Computed values

## (10-10) Ca2RuGa3 surface (P6_3/mmc), t_film = 14.2 Å
r²SCAN results
surface energy: 0.87 J/m2

## BaPdIn (C2/m), (001) surface, 11.4 Å film
r2SCAN+rVV10 results
surface energy: 0.58 J/m2

## (11-20) ordered AlP0.5As0.5 surface (P-6m2), t_film = 7.3 Å
DFT-LDA results
remark: doubtful: it includes the strain energy of another functional's geometry
surface energy: 0.80 J/m2

## SrZnAsF (P4/nmm), (100) surface, 6.1 Å film
HSE results
surface energy: 0.76 J/m2

## Cu3Al5 (C2/m), (100) surface, 4.6 Å film
PET-OMat-S (machine-learned potential) results
surface energy: 1.03 J/m2

## (001) SrZn surface (Pnma), t_film = 6.2 Å
GGA-PBEsol results
surface energy: 0.57 J/m2

## (10-10) Y2SnC surface (P6_3/mmc), t_film = 9.3 Å
WC results
remark: doubtful: it includes the strain energy of another functional's geometry
surface energy: 1.52 J/m2

## (010) PdAgS4 surface (P2/c), t_film = 3.9 Å
HSE results
remark: doubtful: it includes the strain energy of another functional's geometry
surface energy: 0.07 J/m2

## (101) Co2CuAl3 surface (P4/mmm), t_film = 5.4 Å
PBEsol+SOC results
surface energy: 2.51 J/m2

## (001) MgY2S3 surface (I4/mmm), t_film = 8.2 Å
r2SCAN+SOC results
remark: doubtful: it includes the strain energy of another functional's geometry
surface energy: 1.00 J/m2

## (100) Na2ZnPH surface (P2_1/m), t_film = 12.0 Å
PET-MAD-S 1.6 (machine-learned potential) results
surface energy: 0.30 J/m2

## (010) Au2Ag6Sb surface (Immm), t_film = 17.4 Å
GGA-PBEsol results
surface energy: 1.03 J/m2